Computed values

According to r2SCAN + Boltzmann transport with a constant mean free path, Lu4Ni13C4 (Cmmm) (r2SCAN structure, axes c < a < b) (remark: not checked against measurements) has a Δρ⊥/ρ0 (orbital, averaged over three axes, Bλ = 100 T·nm) of 4.0 %, a Δρ⊥/ρ0 (orbital, averaged over three axes, Bλ = 1000 T·nm) of 72 %, an ordinary (orbital) longitudinal magnetoresistance averaged over three axes at a field–mean-free-path product of 100 T nm of 1.5 % and an ordinary (orbital) longitudinal magnetoresistance averaged over three axes at a field–mean-free-path product of 1000 T nm of 22 %.